First-principles data

We ran r2SCAN+D4 on a sheet of indium monosulfide (InS) (-1.6% uniaxial strain in its plane, at right angles to a shortest lattice vector) (remark: doubtful) and found that its reciprocal of the direction-averaged inverse hole effective mass is 3.810 mₑ. We ran LAK on SnSi5Ge6 in Cm and found that its reciprocal of the direction-averaged inverse hole effective mass is 0.171 mₑ.